1. a-InGaZnO4 obtained at a quenching rate of 270 K ps⁻¹, O atom (bonded to 1 In, 2 Ga and 1 Zn at 1.86 to 2.43 Å), quenched structure 8, no defects: r2SCAN with semicore states (remark: such values missed their lab check; a learned potential made the glass) ¹⁷O quadrupole coupling constant (C_Q) 3.45 MHz